Simulation summary

[rev-vdW-DF2] BH3 adsorbed on bare Cu(111), coverage 1.14 per nm², intact: minimum B-Cu distance between adsorbate B and surface Cu = 2.13 Å